According to HSE06 on r²SCAN geometries, an O atom (bonded to 1 In, 2 Ga and 1 Zn; 2.71 Å from the defect) at an O vacancy (charge 0; the missing O was bonded to 3 In and 1 Ga; nearest metals Ga at 1.8 Å, In at 2.0 Å, In at 2.3 Å, In at 2.6 Å and Ga at 3.6 Å) in non-crystalline InGaZnO4 (remark: such values missed their lab check; a learned potential made the glass; it may ionize in a larger cell) has a ¹⁷O NMR quadrupolar coupling parameter C_Q of -2.03 MHz.